First-principles data

rev-vdW-DF2 on r2SCAN+rVV10 geometries predicts that lone scandium adatom on suspended monolayer 1H-WSe2 with one oxygen dopant replacing an Se atom of the upper face (remark: the same calculation in r2SCAN+rVV10 missed its lab check) has a binding strength at the deepest site, measured from the isolated atom (positive if bound) of 2.99 eV, a saddle-point energy for passing through, measured from the free-atom limit of 0.09 eV, an energy change from an adatom on the pristine sheet to the most stable site of -1.50 eV and a ΔETS for passing through the sheet (ref. adatom on pristine sheet) of 1.58 eV. rev-vdW-DF2 gives the reaction Al(iPr-amd)I* → AlI* + iPr-amd* on Al-terminated NiAl(100) (iPr-amd: N,N'-diisopropylacetamidinate) (remark: DFT didn't follow the whole path) a dTS(Al-N), breaking bond of 3.06 Å, an absolute value of the transition-state imaginary frequency, frozen slab of 66 1/cm, a net Bader charge of the adsorbate at the transition state of -2.69 e and a ZPE correction to the forward barrier of -0.03 eV. DD-PBE0 on HSE06 geometries gives a Sc_{Si} center in 3C-SiC (3C polytype, charge 0, spin 1/2, about C3v symmetry, nucleus: Si with 4 C at 1.88 Å, 4.53 Å from the atom with the most spin, mean of 3 alike) (remark: the isotropic part lacks core polarization) a Si-29 contact hyperfine constant of -3.31 MHz and an anisotropic HF interaction constant b for ²⁹Si (defined by A∥ = a + 2b) of -1.80 MHz. HISS predicts that a Tc_{Si} center in β-Si3N4 (spin magnetic moments of 1 and 0 μB in charge states 0 and -1, respectively) (remark: such values missed their lab check) has an emission FWHM at 0 K for electron capture in charge state 0 of 0.53 eV and a full width at half maximum of the emission band at 0 K for hole capture at charge -1 of 0.53 eV. ωB97M-V//ωB97X-D3(BJ) predicts that the Si(CH3)3 + NH3 abstraction channel of the gas-phase SiH(CH3)3 + NH2 reaction has a κ_Eckart (highest TS, 100 °C) of 1.8, a κ_Eckart (highest TS, 200 °C) of 1.5, a κ_Eckart (highest TS, 300 °C) of 1.3 and a κ_Eckart (highest TS, 400 °C) of 1.2. ωB97M-V//ωB97X-D3(BJ) gives WH3(O)Cl + H2 → WH4(O) + HCl (gas-phase protonolysis) (remark: this method missed its lab check on transition metals' reaction enthalpies) a ΔHr(T = 298 K) of 179.4 kJ/mol, a ΔG_rxn (100 °C, 1 bar) of 169.3 kJ/mol, a ΔG_rxn (200 °C, 1 bar) of 166.8 kJ/mol, a ΔG_rxn (300 °C, 1 bar) of 164.6 kJ/mol and a ΔG_rxn (400 °C, 1 bar) of 162.4 kJ/mol. RPBE ΔSCF on r2SCAN+rVV10 geometries gives a C atom (bonded to 2 H and 2 C; one of 2 alike) of intact adsorbed (1,3-cyclohexadiene)(methylcyclopentadienyl)iridium on adsorbate-free Ir(111) (adsorbate coverage of 0.98 per nm²) (remark: not checked against measurements; partly dissociated, with a bond stretched by over 18%; the hole is probably overscreened in this small cell; a charge-transfer final state, so the main line may lie higher) a core-level C 1s binding-energy shift (relative to C bonded to 2 H and 2 C in gaseous Ir(MeCp)(chd), after adding the adsorbate-free surface's work function) of 0.44 eV. r2SCAN meta-GGA gives an extra Ir atom in amorphous HfAl2O5 (charge 0, mean over cells' lowest sites) (remark: a learned potential made the glass) a Bader partial charge of iridium of -0.12 e and a total spin moment of the cell of 1 μB. PBE0-D3(BJ)/SMD//B3LYP-D4 predicts that the aqueous cleavage of the Si-O bond of Si(OH)3-OPO(OH)2 (a cluster model of phosphosilicate glass) by two HF (associative mechanism, 3 additional explicit waters, preformed etchant complex at 1 mol/L) (remark: this method missed its lab check; the change with temperature is unreliable) has a base-10 logarithm of the per-bond Eyring rate in s⁻¹ at 80 °C and a pre-associated etchant concentration of 1 mol L⁻¹ of 7.6. r2SCAN meta-GGA gives an O atom (bonded to 3 Ga; 3.06 Å from the defect) at an O vacancy holding one H (charge +1; as H on metal; the missing O was bonded to 3 Ga; nearest metals Ga at 1.9 Å, Ga at 2.1 Å, Ga at 2.4 Å, Ga at 3.4 Å and Ga at 3.6 Å) in amorphous In-Ga oxide (In:Ga = 1:5) (remark: not checked against measurements; a learned potential made the glass; includes a lasting rearrangement of the glass; without the cell's charged background, about 0.2 eV higher per unit of positive charge; with the core hole its sign may differ) an initial-state oxygen 1s core-electron binding energy minus its mean value in the film without defects of 0.80 eV and an initial-state oxygen 1s core-electron binding energy minus that of the same atom without the defect of 0.21 eV. DFT (PBEsol) gives Sr/Ta-codoped HfO2 in the antipolar Pbca phase, 3.12 cation% Sr and 6.25 cation% Ta (zero external stress, random alloy modelled by one Hf29Ta2SrO64 SQS) (remark: not checked against measurements) a calculated energy band gap (counting any defect levels) of 3.62 eV. r2SCAN meta-GGA predicts that a Ga atom (bonded to 4 O; 2.44 Å from the defect) at interstitial H (charge -1; as a hydroxyl; nearest metals Zn at 2.2 Å, Zn at 2.3 Å, Ga at 2.4 Å, Ga at 2.5 Å and Zn at 2.6 Å) in amorphous ternary oxide containing gallium and zinc in a mole ratio of 1 to 1 (remark: such values missed their lab check; a learned potential made the glass; metals trap two of the electrons; includes a lasting rearrangement of the glass) has a ⁷¹Ga quadrupolar coupling constant C_Q of 22.1 MHz and an EFG asymmetry parameter η of 0.67. r2SCAN ΔSCF gives the S_{O}–Li_{Ga} complex in beta-Ga2O3 (No. 12) (charge -2, on the O site with 3 Ga at 1.84 to 1.94 Å and the Ga site with 4 O at 1.84 to 1.87 Å, atom: S with 2 Ga at 2.24 Å, 1 Li at 2.27 Å and 2 O at 2.86 to 2.87 Å, part of the defect) (remark: such values missed their lab check, which had only other elements) a S 2p core-level shift with respect to S_O in the 0 charge state of -1.60 eV, an initial-state contribution to the S 2p core-level shift relative to substitutional S on the O site in charge state 0 of -1.56 eV and a final-state component of the S 2p CLS (vs. S_O with q = 0) of -0.04 eV. DFT (PBEsol) predicts that an ordered alloy with Sn on 1 of 8 In sites in InP (F-43m) (neutral In7SnP8 cell of symmetry F-43m, in shear on (111) along [11-2], other stresses relaxed) (remark: not checked against measurements; another distortion may set in much earlier; earlier instabilities weren't tested) has a theoretical strength in shear τth (first local maximum of the Cauchy stress) of 2.71 GPa, a shear strain (engineering) at peak stress of 31.5 % and an ideal shear strength change (τ_alloy − τ_host)/τ_host of -31.9 %. r2SCAN+rVV10//rev-vdW-DF2 predicts that the reaction Mo(N(CH3)2)4* → Mo(CH3NCH2)(N(CH3)2)3* + H* on Si-terminated tetragonal MoSi2(112) precovered with 3.6 N(CH3)2 per nm² (1.65 nm² surface supercell) (remark: the same calculation in rev-vdW-DF2 missed its lab check on clean surfaces' barriers; the clean surface was searched harder than the layer; it binds differently on the clean surface) has an ETS(covered) − ETS(clean), both relative to the gas phase of 2.43 eV. ωB97X-D3(BJ) predicts that the TS of the ligand exchange Ta(CH3)3Cl2(g) + Ga(CH3)3(g) → Ta(CH3)4Cl(g) + Ga(CH3)2Cl(g) (step 1 of the 2-step path with 2S+1 = 1) has a magnitude of ν_imag of 15 1/cm and a q_Hirshfeld (first reactant fragment) of 0.15 e. rev-vdW-DF2 gives the band of the antisymmetric C-H stretch of CH3 bonded to O (2 modes per cell) at the reacting site before the step OMe* → H2C=O* + H* (earlier: OMe is adsorbed alone) on adsorbate-free Ru(0001) (1.0 nm² supercell) (remark: not checked against measurements) an IR intensity per cell from the dynamic dipole normal to the surface of 0.0 km/mol. rev-vdW-DF2 predicts that Rh(EtCp)(chd) adsorbed on Rh(211) precovered with 7.9 NH per nm² (1.78 nm² cell, chd: 1,3-cyclohexadiene) has a q_Bader(ads) of -0.04 e, a change in work function due to adsorption of 0.15 eV and a largest harmonic frequency of the adsorbed species of 3144 1/cm. RPBE on r2SCAN geometries predicts that an In_{Ti} center in hexagonal Ti5Si3 (No. 193) (lowest-energy inequivalent site, rich limits bounded by the elemental phases or spontaneous vacancy formation, competing compounds not considered) (remark: not checked against measurements) has a dissolution energy of In from bulk In (Ti-rich) of 1.93 eV and a dissolution energy of In from bulk In (Si-rich) of 0.73 eV. r2SCAN+rVV10 on rescaled rev-vdW-DF2 geometries predicts that N migration toward the interior of TiSi at its Si/Ti-terminated (210) facet (axes b < c < a, 1.0 N atoms/nm², from its most stable site on the surface to that up to 2.15 Å deep) (remark: not checked against measurements; a lower route may have been missed) has an overall activation barrier Ea (not ZPE-corrected) of 1.39 eV. HISS gives a Sb_{Hf} center in HfZrO4 (No. 7) (spin magnetic moments of 1 and 0 μB in charge states -4 and -5, respectively) (remark: one charge is never the lowest (negative U); the same atoms are lower as another defect; an unsure charge correction) a mass-weighted atomic displacement between the relaxed -4 and -5 charge states of 5.22 amu^½ Å and a maximum ionic displacement between the -4 and -5 charge states of 0.54 Å. ωB97M-V//ωB97X-D3(BJ) gives the gas-phase conversion of In(CH3)3 to In(SiCl3)(CH3)2 via silylation by Si2Cl6 with release of SiCl3CH3 (remark: not checked against measurements) a ΔHr(T = 298 K) of -83.4 kJ/mol, a ΔG_rxn (100 °C, 1 bar) of -84.2 kJ/mol, a ΔG_rxn (200 °C, 1 bar) of -84.8 kJ/mol, a ΔG_rxn (300 °C, 1 bar) of -85.5 kJ/mol and a ΔG_rxn (400 °C, 1 bar) of -86.2 kJ/mol. r2SCAN meta-GGA gives brittle cleavage parallel to the (211) crystallographic plane of cubic FeAl (No. 221) (remark: this method missed its lab check; a lower, probably false magnetic state was set aside; leaves out plastic flow and lattice trapping) a Griffith fracture toughness K_Ic (min. over crack front orientations) of 1.28 MPa m^0.5 and a maximum Griffith mode-I fracture toughness over crack-front directions of 1.33 MPa m^0.5. rev-vdW-DF2 gives the band of the bend of OH bonded to Ga and Si (one mode per cell) at the reacting site after the step Ga-O-H* + HfCl4 → Ga-O-HfCl3* + HCl (earlier: GaMe3 binds at O-H and loses Me as CH4, then H2O replaces the grafted group's Me with OH, releasing CH4 (twice)) on alpha-cristobalite SiO2 (101) surface carrying 4.9 × 10¹⁴ single silanols/cm² (1.6 nm² supercell) (remark: not checked against measurements; the product may have lower forms) an IR intensity per cell from the dynamic dipole normal to the surface of 19 km/mol. rev-vdW-DF2//r2SCAN+rVV10 predicts that the reaction PH2C(CH3)3(g) → PHC(CH3)3* + H* (dissociative adsorption) at two atoms of one trimer (bare As and bare As) on bare InAs(111)B-(2×2) (surface cell area 1.92 nm²) (remark: r2SCAN+rVV10 missed its lab check on barriers; a lower path may exist) has an Ea from the adsorbed state of 1.31 eV, an energy of the transition state above the separated reactants of 0.93 eV, a ΔE‡_rev of 1.15 eV and an overall barrier height, largest energy difference between any state and a later, higher one of 1.31 eV. DFT (PBEsol) predicts that the polar Pca2₁ phase of ZrO2 with 6.25 cat.% Lu and compensating vacancies on 1.56% of O sites (lattice-matched to the polar phase's (001) plane under +2% biaxial strain, own minimum-energy orientation, cation disorder from a single Zr30Lu2O63 SQS) (remark: not checked against measurements) has a smallest of the three pseudocubic lattice parameters of 4.999 Å, an intermediate axis length of the pseudocubic unit cell of 5.162 Å and a longest pseudocubic axis of 5.366 Å. r2SCAN+rVV10 gives the short-circuited Au/PbTiO3/Au heterostructure (tetragonal P4mm film, all layers (001)-oriented) (17 cation planes, PbO-terminated, fcc Au strained to the film, abrupt single-domain model, planes counted from the interface the polarization points away from) (remark: not checked against measurements; the electrode is strained by up to 5.7%) an electronic density of states D(EF) in cation layer 7 of 3.6e-06 per eV per cation, an electronic density of states D(EF) in cation layer 8 of 4.3e-06 per eV per cation, an electronic density of states D(EF) in cation layer 9 of 8.4e-06 per eV per cation, an electronic density of states D(EF) in cation layer 10 of 2.2e-06 per eV per cation, an electronic density of states D(EF) in cation layer 11 of 6.7e-05 per eV per cation and an electronic density of states D(EF) in cation layer 12 of 6.9e-05 per eV per cation. r2SCAN+rVV10 predicts that Al- and Cl-doped o-Hf0.5Zr0.5O2 (Pca2₁), Al on 6.25% of cation sites and Cl on 3.12% of anion sites (zero external stress, random alloy modelled by one Hf15Zr15Al2O62Cl2 SQS) (remark: not checked against measurements) has an a-axis length of 5.308 Å, a b-axis length of 5.041 Å and a c lattice parameter of 5.079 Å. r2SCAN meta-GGA gives cubic BN (F-43m) doped with Si on 1.56% of the N sites (1.3×10²¹ cm⁻³) (periodically repeated neutral impurity with 3m point symmetry, at the pure host's r2SCAN lattice constants, SOC not included) (remark: not checked against measurements; another form is close in energy, and other methods may prefer it) a doping-induced valence-band-edge shift ΔEv for the lowest split component (majority spin) of -0.190 eV, a spectral weight carried by the lowest level split from the top of the valence band, for majority spin of 82 %, a doping-induced valence-band-edge shift ΔEv for the second-lowest split component (majority spin) of 1.607 eV and a spectral weight of the second-lowest majority-spin level derived from the valence-band edge of 9 %. r2SCAN with semicore states predicts that an O atom (bonded to 2 Ga and 1 Zn at 1.83 to 1.96 Å) in amorphous 1:3:6 indium-gallium-zinc oxide (quenched sample no. 6, free of defects) (remark: such values missed their lab check; a learned potential made the glass) has a C_Q (e²qQ/h) of ¹⁷O of 5.12 MHz. ωB97M-V/SMD//B3LYP-D4 predicts that the third transition state for neutral hydrolysis of the Si-O bond of Si(OH)2F-OSiH3, a cluster model of SiO2, in pure water (4 further explicit waters, in pure water, associative path; at this point: H transfer) has a Wiberg bond index (WBI) for the Si-O bond to the departing group of 0.41, an IAO-derived charge of the silicon center of 1.92 e and a charge of the departing O atom in the intrinsic atomic orbital basis of -0.90 e. LAK ΔSCF on r2SCAN geometries gives a Zn atom (neighbours O at 1.87, 1.91, 2.07, 2.15 and 2.46 Å; nearest metal Ga at 2.72 Å; 2.26 Å from the defect) at interstitial H (charge +1; as a hydroxyl; nearest metals Zn at 2.3 Å, Zn at 2.3 Å, Zn at 2.5 Å, Zn at 2.6 Å and Zn at 2.6 Å) in amorphous ternary oxide containing gallium and zinc in a mole ratio of 1 to 5 (remark: not checked against measurements; a learned potential made the glass; without the cell's charged background, about 0.2 eV higher per unit of positive charge) a core-electron binding energy shift ΔCEBE of Zn 2p from the Zn mean in the defect-free film of 0.11 eV.